DFT (r2SCAN) run on BaTiO₃ (P4mm), tetragonal perovskite structure, in tension along [100], other stresses relaxed (remark: in r2SCAN the structure is unstable, or nearly so, even before it's strained; on a k-mesh that may miss the band edges) finished: calculated E_g at 0% strain in tension = 2.22 eV, calculated E_g at 1% strain in tension = 2.21 eV, calculated E_g at 2.5% strain in tension = 2.19 eV, calculated E_g at 5% strain in tension = 2.15 eV, calculated E_g at 7.5% strain in tension = 2.10 eV, calculated E_g at 10% strain in tension = 2.04 eV
harmonic transition-state theory on r2SCAN+rVV10//rev-vdW-DF2 run on cleavage of fluorine from surface-bound AlH(CH₃)F, with AlH(CH₃) and F both staying adsorbed, on RuAl(100) terminated by aluminum (remark: the same calculation in rev-vdW-DF2 missed its lab check on barriers) finished: log10 of the forward rate constant in s⁻¹ at 200 °C = 0.1, log10 of the forward rate constant in s⁻¹ at 300 °C = 2.4, log10 of the forward rate constant in s⁻¹ at 400 °C = 4.0, log10 of the reverse rate constant in s⁻¹ at 300 °C, per site at unit coverages = 10.0, log₁₀ of the surface reaction probability per collision from the gas phase at 300 °C = 0.0
hybrid DFT (HSE06) run on wurtzite AlN co-doped with Be (16.7% of cation sites) and Ge (16.7% of cation sites), stress-free, Al₃₂Be₈Ge₈N₄₈ SQS supercell, one configuration finished: low-frequency dielectric constant for E ⊥ c, clamped cell = 8.66, ε_33^S (static) = 9.93
r2SCAN+rVV10 run on a free-standing (010) film of 6 cation layers cut from monoclinic (P21/c) Hf0.5Zr0.5O2, Hf and Zr in alternate planes, with 2 × (O replaced by 2 F) on each face per 27 Å² cell (remark: not checked against measurements; the k-mesh can miss a band edge) finished: mean IE of the two faces = 9.13 eV, electron affinity χ (two-surface average) = 4.70 eV, calculated band-gap energy (counting any surface states) = 4.4 eV
transition-state theory on RPBE//r2SCAN+rVV10 run on adsorbate-free Ge-terminated Si(001) surface with 2×1 periodicity, reaction As (second layer) + Ge (top layer) → As (top layer) + Ge (second layer) (direct exchange between the top two layers; the two bonded atoms swap places directly, with no adatom or vacancy to help), 2.36 nm² surface cell (remark: not checked against measurements; its electronic state is in doubt) finished: log₁₀ of the first-order rate constant for barrier crossing at 400 °C, in s⁻¹ = 3.9, log₁₀ of the first-order rate constant for barrier crossing at 600 °C, in s⁻¹ = 6.1, log₁₀ of the first-order rate constant for barrier crossing at 800 °C, in s⁻¹ = 7.4, log₁₀ of the first-order rate constant for barrier crossing at 1000 °C, in s⁻¹ = 8.4
hybrid DFT (HSE06) run on ZnTe, Sb_Te (remark: a further charge may be stable; not checked against measurements) finished: highest stable charge state = 0.00 e, lowest stable charge state = -1 e
r2SCAN+rVV10//rev-vdW-DF2 run on the reaction SiN(C(CH3)(NCH(CH3)2))(CH(CH3)2)* → iPr-amd* + Si* on Co/Si-terminated CoSi(100), iPr-amd: N,N'-diisopropylacetamidinate (remark: the same calculation in rev-vdW-DF2 missed its lab check; no saddle, as the path falls straight to the products; the slab's lower magnetic state isn't used) finished: ΔE_max of the proposed path vs. adsorbed reactant = 0.21 eV
DFT-PBEsol run on CrB-type YGe, relaxed using the r2SCAN functional, c the shortest axis and b the longest finished: G/A (ballistic) across (001) = 0.688 ×10¹⁵ S/m², G/A (ballistic) across (100) = 0.180 ×10¹⁵ S/m², G/A (ballistic) across (010) = 0.283 ×10¹⁵ S/m², G/A (ballistic) across (110) = 0.202 ×10¹⁵ S/m², G/A (ballistic) across (101) = 0.518 ×10¹⁵ S/m², G/A (ballistic) across (011) = 0.649 ×10¹⁵ S/m²